Computed values

Calculations on CdSiF6 [No. 148] with r²SCAN yield a static ε_r of 5.3.

With r²SCAN, we obtain for ordered Cs0.2K0.8H [No. 12] ((001) plane strained biaxially by -1.5%) a static ε_r of 8.3.